{"compound": "4H-silicon carbide", "system": "(V_Si + N_C) complex, on a hexagonal C lattice site and a quasi-cubic Si lattice site, total spin moment 1 μB in the 0 charge state and 2 μB in the -1 charge state", "method": "HISS", "remark": "may be a broken-symmetry spin state; such values missed their lab check", "relaxation energy (charge 0, from the geometry of charge -1) [eV]": 0.40, "Huang Rhys factor (charge 0, from the geometry of charge -1)": 5.7, "effective phonon energy (charge 0, along the 0/-1 configuration coordinate) [meV]": 62, "relaxation energy (charge -1, from the geometry of charge 0) [eV]": 0.32, "Huang Rhys factor (charge -1, from the geometry of charge 0)": 4.7, "effective phonon energy (charge -1, along the 0/-1 configuration coordinate) [meV]": 58}
{"compound": "OH-terminated amorphous InGaZnO4 (6.9 OH nm⁻²)", "system": "band of the bend of OH bonded to Ga and W (mixed with the W-F stretch of F bonded to W; the lower in wavenumber of 2 such; one mode per cell) at the reacting site after the step O-H* + WF6 → O-WF5* + HF, slab model with a cell area of 1.2 nm²", "method": "r2SCAN+rVV10", "remark": "one small patch, and a learned potential made the glass; the product may have lower forms", "share of the named motion in the band [%]": 43}
{"compound": "a-InGaZnO (In:Ga:Zn = 1:2:1)", "system": "O atom (bonded to 1 In and 2 Ga; 3.08 Å from the defect) at an O vacancy (charge +2; the missing O was bonded to 1 In, 1 Ga and 1 Zn; nearest metals In at 2.1 Å, Zn at 2.3 Å, Ga at 2.6 Å, Ga at 3.7 Å and Ga at 3.9 Å)", "method": "HSE06 on r2SCAN geometries", "remark": "such values missed their lab check; a learned potential made the glass", "quadrupole coupling C_Q of ¹⁷O [MHz]": 5.19}
{"compound": "substitutional Pd at the Mo site 2.4 Å below the Si-terminated (10-11) surface of hexagonal MoSi2", "method": "BEEF-vdW on rescaled rev-vdW-DF2 geometries", "remark": "the same calculation in rev-vdW-DF2 missed its lab check on pure metals", "substitution energy (Pd taken from solid Pd, Mo returned to solid Mo) [eV]": 0.88, "segregation energy (from the like site 4.6 Å deep, negative if this site is favored) [eV]": -0.65}
{"compound": "HfO2/SiO2 (IL)/Si(110)", "system": "Hf atom (bonded to 6 O at 1.98 to 2.28 Å; 3.4 Å from the defect's centre; 3.6 Å into the amorphous HfO2 from the SiO2/HfO2 interface nearest the channel's lower face) at an O vacancy (charge +2; 4.8 Å into the amorphous HfO2 from the SiO2/HfO2 interface nearest the channel's upper face) in a stack", "method": "HSE06 ΔSCF", "remark": "atoms' shifts narrowly missed their lab check; one small model of the interface; includes a wider rearrangement of the stack; without the defect, a final state kept from drawing electrons into an empty level; a final state kept from drawing electrons into an empty level; the frozen core made Hf's shifts 21% too large in test molecules", "core-level Hf 4f binding-energy shift (relative to the same atom without the defect) [eV]": 0.82}
{"compound": "amorphous In-Ga-Zn oxide (In:Ga:Zn = 1:4:1)", "system": "Ga atom (bonded to 5 O; 3.91 Å from the defect) at an O vacancy holding two H (charge +2; as one H on metal and a hydroxyl; the missing O was bonded to 1 In, 1 Ga and 2 Zn; nearest metals Zn at 1.9 Å, Zn at 2.0 Å, Ga at 2.2 Å, In at 2.4 Å and Ga at 3.5 Å)", "method": "DFT-r2SCAN", "remark": "such values missed their lab check; a learned potential made the glass; the structure isn't a minimum in HSE06", "quadrupole coupling C_Q of ⁷¹Ga [MHz]": 22.1, "field-gradient asymmetry η": 0.65}
{"compound": "amorphous In-Ga-Zn oxide (In:Ga:Zn = 4:1:1)", "system": "O atom (bonded to 3 In and 1 Ga; 3.12 Å from the defect) at an O vacancy (charge +2; the missing O was bonded to 3 In; nearest metals In at 2.3 Å, In at 2.5 Å, In at 2.8 Å, In at 3.0 Å and In at 3.1 Å)", "method": "LAK on r2SCAN geometries", "remark": "such values missed their lab check; a learned potential made the glass", "quadrupole coupling C_Q of ¹⁷O [MHz]": -2.03}
{"compound": "α-alumina", "system": "(Hf_Al + C_Al) complex, charge +1, spin 1/2, about C3 symmetry, nucleus: O with 1 C at 1.39 Å and 3 Al at 1.96 to 2.21 Å, 1.39 Å from the atom with the most spin, mean of 3 alike", "method": "DFT-HSE06", "remark": "this charge is never the stable one", "net p spin on the atom (in its PAW sphere) [electrons]": 0.038}
{"compound": "a-InGaZnO (In:Ga:Zn = 2:1:3)", "system": "O atom (bonded to 1 In, 1 Ga and 1 Zn; 1.89 Å from the defect) at interstitial H (charge +1; as a hydroxyl; nearest metals Zn at 2.4 Å, Zn at 2.5 Å, Zn at 2.6 Å, Ga at 2.9 Å and Zn at 3.2 Å)", "method": "HSE06 on r2SCAN geometries", "remark": "such values missed their lab check; a learned potential made the glass; includes a lasting rearrangement of the glass", "quadrupole coupling C_Q of ¹⁷O [MHz]": -3.32}
{"compound": "N on O's site with added H near the interface of amorphous Al2O3 on β-Ga2O3(-201)", "system": "distance into β-Ga2O3 from interface 1: 1.1 Å", "method": "HISS", "remark": "one site in one model; not checked against measurements", "passivation reaction energy (negative if exothermic) exchanging atoms with H2 molecules (Fermi level at mid-gap of β-Ga2O3) [eV]": -1.98}
{"compound": "niobium", "space_group": "Im-3m", "system": "unsupported (110) film with a thickness of 0.7 nm, made, thickness: 3 atomic layers, top-side adsorbate: ordered N at 6.4 atoms/nm², temperature: 300 K, transport direction: [1-1-1]", "method": "DFT-r2SCAN", "remark": "not checked against measurements", "ballistic conductance per width (Fermi level shifted by -0.2 eV) [G₀/nm]": 8.58, "ballistic conductance per width (Fermi level shifted by -0.1 eV) [G₀/nm]": 8.74, "ballistic conductance per width (Fermi level shifted by +0.1 eV) [G₀/nm]": 8.82, "ballistic conductance per width (Fermi level shifted by +0.2 eV) [G₀/nm]": 9.55}
{"compound": "near-interface Si dangling bond with two Si and one Ge back-bonds in the HfO2/SiO2/Si-strained Si0.75Ge0.25(001) stack", "system": "0.4 Å into the Si0.75Ge0.25 from interface 1, the upper (001) face of Si0.75Ge0.25 against SiO2, total charge 0, reaction: Si-H + H2O → Si-OH + H2", "method": "r2SCAN+rVV10 + transition-state theory with a kT/h prefactor", "remark": "one path at one site in one model; more than one step, with one saddle converged; the products have a lower arrangement; not checked against measurements", "log10 of the zero-point-corrected reverse rate per second (at 125 °C)": -5.1, "log10 of the zero-point-corrected reverse rate per second (at 400 °C)": 2.5}
{"compound": "a-InGaZnO (In:Ga:Zn = 10:1:1)", "system": "In atom (bonded to 5 O; 2.89 Å from the defect) at interstitial H (charge -1; as H on metal; nearest metals Ga at 1.6 Å, In at 2.9 Å, In at 3.1 Å, Zn at 3.2 Å and In at 3.3 Å)", "method": "DFT-r2SCAN", "remark": "such values missed their lab check, which had only other elements; a learned potential made the glass; the structure isn't a minimum in HSE06; usually not the lowest form at this charge", "quadrupole coupling C_Q of ¹¹⁵In [MHz]": 289, "field-gradient asymmetry η": 0.19}
{"compound": "amorphous Ga-Zn oxide (Ga:Zn = 1:1)", "system": "Zn atom (bonded to 4 O at 1.89 to 2.02 Å), defect-free, quenched sample 6", "method": "DFT-r2SCAN", "remark": "such values missed their lab check; a learned potential made the glass", "quadrupole coupling C_Q of ⁶⁷Zn [MHz]": 20.1, "field-gradient asymmetry η": 0.49}
{"compound": "gaseous Mo(OH)3", "system": "name: trihydroxomolybdenum", "method": "binary-encounter-Bethe (BEB) theory on G0W0 levels//ωB97X-D3(BJ)", "remark": "not checked against measurements", "electron-impact ionization rate coefficient (Maxwellian electrons, kT = 2 eV) [m³/s]": 4.4e-16, "electron-impact ionization rate coefficient (Maxwellian electrons, kT = 3 eV) [m³/s]": 3e-15, "electron-impact ionization rate coefficient (Maxwellian electrons, kT = 5 eV) [m³/s]": 1.7e-14, "electron-impact ionization rate coefficient (Maxwellian electrons, kT = 10 eV) [m³/s]": 8.3e-14}
{"compound": "aqueous conversion of [La(C2O4)(OH)(H2O)5] (distorted dodecahedral, singlet, ligand bound by 2 carboxyl O) to [La(C2O4)(OH)(H2O)4] (pentagonal bipyramidal, singlet, ligand bound by 2 carboxyl O)", "system": "balanced by liquid water; ligand, in any protonation state: oxalate", "method": "PBE0-D3(BJ)/SMD//B3LYP-D4 with no outer waters", "remark": "not checked against measurements", "standard Gibbs energy change at 25 °C [kJ/mol]": -6.2}
{"compound": "TiN(111)/o-Hf0.5Zr0.5O2/TiN(111) capacitor with 5.6 excess O atoms/nm²", "system": "O atom (bonded to 1 Ti at 1.92 Å and 2 Zr at 2.00 to 2.06 Å; 2.5 Å from the defect's centre; 1.9 Å into the orthorhombic Hf0.5Zr0.5O2 from the electrode's outer plane that the polarization points away from) at interstitial N (1.4 Å outside the electrode's outer plane that the polarization points away from) in a stack", "method": "PBEsol ΔSCF on r2SCAN geometries", "remark": "atoms' shifts narrowly missed their lab check; one small model of the interface; the oxide has a head-to-head domain wall; includes a wider rearrangement of the stack; atoms move off their sites", "core-level O 1s binding-energy shift (relative to the same atom without the defect) [eV]": -1.26, "initial-state part of the O 1s shift (relative to the same atom without the defect) [eV]": -1.50, "final-state (screening) part of the O 1s shift (relative to the same atom without the defect) [eV]": 0.24}
{"compound": "a-In-Zn-O (cation ratio In:Zn = 5:1)", "system": "In atom (with a share of the trapped electrons; neighbours O at 2.08, 2.08 and 2.15 Å; nearest metal In at 2.97 Å; 2.36 Å from the defect) at an O vacancy holding one H (charge -1; as H on metal; the missing O was bonded to 4 In; nearest metals In at 1.7 Å, In at 2.4 Å, In at 2.4 Å, In at 2.8 Å and Zn at 3.4 Å)", "method": "r2SCAN ΔSCF", "remark": "not checked against measurements; a learned potential made the glass; metals trap two of the electrons, and in HSE06 such forms are almost never as stable as charge +1; without the cell's charged background, about 0.2 eV higher per unit of positive charge", "core-level In 3d binding-energy shift (relative to its element's mean in the defect-free film) [eV]": -0.28}
{"compound": "interfacial Si dangling bond with two Si and one Ge neighbours at SiO2 on Si0.5Ge0.5(001) coherently strained to Si", "system": "0.8 Å into the Si0.5Ge0.5 from interface 2, total charge 0, reaction: Si-H + HF → Si-F + H2", "method": "HISS", "remark": "one path at one site in one model; the reactants have a lower arrangement; not checked against measurements", "energy of the initial state relative to the neutral passivated site alone and HF in the gas [eV]": 0.10}
{"compound": "a-InGaZnO (In:Ga:Zn = 5:1:3)", "system": "O atom (bonded to 2 In and 1 Ga; 3.23 Å from the defect) at an O vacancy (charge +2; the missing O was bonded to 2 In and 2 Zn; nearest metals Zn at 1.8 Å, Zn at 2.0 Å, In at 2.4 Å, In at 2.4 Å and Ga at 3.1 Å)", "method": "DFT-r2SCAN", "remark": "such values missed their lab check; a learned potential made the glass; includes a lasting rearrangement of the glass", "quadrupole coupling C_Q of ¹⁷O [MHz]": 4.48, "field-gradient asymmetry η": 0.26}
{"compound": "a-In-Zn-O (cation ratio In:Zn = 1:5)", "system": "Zn atom (bonded to 4 O and 1 H; to 4 O without the defect; 1.78 Å from the defect) at an O vacancy with one H 2.7 Å away (charge -1; as H on metal; the missing O was bonded to 4 Zn; the metals nearest to the vacant site are Zn at 1.6 Å, Zn at 1.7 Å, Zn at 1.7 Å, Zn at 2.8 Å and Zn at 3.1 Å)", "method": "HSE06 on r2SCAN geometries", "remark": "such values missed their lab check; a learned potential made the glass; metals trap two of the electrons, and in HSE06 such forms are almost never as stable as charge +1", "quadrupole coupling C_Q of ⁶⁷Zn [MHz]": 8.1}
{"compound": "a-In-Ga-O (cation ratio In:Ga = 2:1)", "system": "O atom (bonded to 3 In and 1 Ga; 3.01 Å from the defect) at an O vacancy (charge +2; the missing O was bonded to 1 In and 2 Ga; nearest metals Ga at 2.1 Å, In at 2.2 Å, Ga at 2.6 Å, Ga at 2.8 Å and In at 3.6 Å)", "method": "HSE06 on r2SCAN geometries", "remark": "such values missed their lab check; a learned potential made the glass; includes a lasting rearrangement of the glass", "quadrupole coupling C_Q of ¹⁷O [MHz]": -3.29}
{"compound": "α-gallium nitride", "system": "(N_i + As_N) complex, μ_tot(q = 0) = 1 μB, μ_tot(q = -1) = 0 μB", "method": "DFT-r2SCAN", "remark": "the pair isn't bound at some charges; such energies were too low in their lab check", "vertical photoionization energy (electron release from charge -1) [eV]": 0.69, "vertical emission energy if radiative (hole capture at charge -1) [eV]": 1.67}
{"compound": "a-InGaZnO (In:Ga:Zn = 3:1:1)", "system": "O atom (bonded to 3 In; 2.65 Å from the defect) at an O vacancy with one H 2.7 Å away (charge -1; as H on metal; the missing O was bonded to 4 In; the metals nearest to the vacant site are In at 1.9 Å, In at 2.3 Å, In at 2.6 Å, In at 2.7 Å and In at 2.8 Å)", "method": "LAK on r2SCAN geometries", "remark": "such values missed their lab check; a learned potential made the glass; it may ionize in a larger cell; metals trap two of the electrons, and in HSE06 such forms are almost never as stable as charge +1", "quadrupole coupling C_Q of ¹⁷O [MHz]": -5.36}
{"compound": "reactant complex of the gas-phase oxidative addition WCp2 + HF → WHCp2F", "system": "total spin 1", "method": "PBE0-D3(BJ)//ωB97X-D3(BJ)", "remark": "not checked against measurements; strong spin-orbit coupling is left out", "enthalpy at 298 K relative to the separated reactants [kJ/mol]": -33.9}
{"compound": "solid Ru(C20H28) (C20H28 has SMILES CC(C)(C)C([c-]1cccc1)C([c-]1cccc1)C(C)(C)C)", "system": "molecular crystal, space group P21212, 2 formula units per primitive cell, an ordered model of a disordered crystal", "method": "r2SCAN+rVV10//rev-vdW-DF2", "remark": "the same calculation in rev-vdW-DF2 missed its lab check on differences between like compounds", "static sublimation energy (no vibrations) [kJ/mol]": 128.1, "sublimation enthalpy at 298 K [kJ/mol]": 123.7}
{"compound": "a-In-Zn-O (cation ratio In:Zn = 1:1)", "system": "In atom (neighbours O at 2.04, 2.08, 2.09 and 2.16 Å; nearest metal Zn at 3.06 Å; 2.76 Å from the defect) at interstitial H (charge +1; as a hydroxyl; nearest metals In at 2.6 Å, In at 2.6 Å, In at 2.8 Å, Zn at 2.9 Å and Zn at 3.1 Å)", "method": "HSE06 ΔSCF on r2SCAN geometries", "remark": "not checked against measurements; a learned potential made the glass; without the cell's charged background, about 0.2 eV higher per unit of positive charge", "core-level In 3d binding-energy shift (relative to its element's mean in the defect-free film) [eV]": 0.50}
{"compound": "HZO", "space_group": "Pc", "system": "(H_i + C_O) complex, O site, 1 Hf + 2 Zr neighbours at a mean 2.11 Å, net moment 0 μB at charge +1 and 1 μB at charge 0", "method": "HISS + one-dimensional multiphonon theory with HSE06 coupling", "remark": "a lower electronic state was found; one charge is never the lowest (negative U); the carrier changes its orbital on the way; one vibration describes it poorly; from an extrapolated curve; near or past the s-wave limit, so it only shows fast capture; such values missed their lab check badly, and real capture can be far faster", "direct multiphonon capture cross-section at 300 K (electron capture at charge +1) [cm²]": 1e-14}
{"compound": "a-Ga-Zn-O (cation ratio Ga:Zn = 1:2)", "system": "H atom (neighbours Zn at 1.62 Å (which has 3 O), Zn at 1.85 Å (4 O); nearest O at 2.64 and 2.67 Å) at an O vacancy with one H 2.8 Å away (charge -1; as H on metal; the missing O was bonded to 3 Ga; the metals nearest to the vacant site are Ga at 1.5 Å, Ga at 1.6 Å, Ga at 2.5 Å, Zn at 3.3 Å and Zn at 3.7 Å)", "method": "LAK on r2SCAN geometries", "remark": "such values missed their lab check, which had only other elements; a learned potential made the glass; metals trap two of the electrons, and in HSE06 such forms are almost never as stable as charge +1", "quadrupole coupling C_Q of ²H [MHz]": 0.049, "field-gradient asymmetry η": 0.60}
{"compound": "amorphous In-Zn oxide (In:Zn = 1:2)", "system": "Zn atom (bonded to 4 O; 3.24 Å from the defect) at an O vacancy holding two H (charge 0; as two H on metals; the missing O was bonded to 2 In and 2 Zn; nearest metals Zn at 1.9 Å, In at 2.4 Å, Zn at 2.6 Å, In at 2.8 Å and Zn at 3.0 Å)", "method": "DFT-r2SCAN", "remark": "not checked against measurements; a learned potential made the glass; with the core hole its sign may differ", "initial-state Zn 1s binding-energy shift (relative to its element's mean in the defect-free film) [eV]": 0.02, "initial-state Zn 1s binding-energy shift (relative to the same atom without the defect) [eV]": 0.03}
{"compound": "OH-terminated amorphous HfO2 (6.7 OH nm⁻²)", "system": "band of the Hf-Cl stretch of Cl bonded to Hf (one mode per cell) at the reacting site after the step O-H* + O-HfCl3* → (O)2HfCl2* + HCl (earlier: HfCl4 binds at O-H and loses Cl as HCl), slab model with a cell area of 1.2 nm²", "method": "rev-vdW-DF2", "remark": "not checked against measurements; one small patch, and a learned potential made the glass; the product may have lower forms; less sure, as it couples to atoms that were held", "infrared intensity (per cell, field normal to the surface) [km/mol]": 15}
{"compound": "wurtzite-type GaN with strontium substituted on 25% and silicon on 25% of the cation sites", "system": "zero stress, one Ga24Sr12Si12N48 special quasirandom structure (SQS)", "method": "r2SCAN+rVV10", "remark": "not checked against measurements; functionals disagree widely", "electromechanical coupling kt² [%]": 0.4}